- NbN (Fm-3m), in tension along [110], other stresses relaxed: r²SCAN (remark: in r2SCAN the structure is unstable, or nearly so, even before it's strained) distance between the Nb-N neighbours that the load stretches most (at 0% tensile strain) 2.206 Å, distance between the Nb-N neighbours that the load stretches most (at 1% tensile strain) 2.209 Å, distance between the Nb-N neighbours that the load stretches most (at 2.5% tensile strain) 2.216 Å, distance between the Nb-N neighbours that the load stretches most (at 5% tensile strain) 2.229 Å, distance between the Nb-N neighbours that the load stretches most (at 6.2% tensile strain) 2.235 Å, distance between the Nb-N neighbours that the load stretches most (at 6.6% tensile strain) 2.237 Å